When hexagonal B₄P₃N (P6₃mc) is calculated with PBE+D3(BJ) (remark: doubtful: it includes the strain energy of another functional's geometry), the energy relative to the composition-weighted average of BN and BP in their P63mc forms is 271.1 meV atom⁻¹.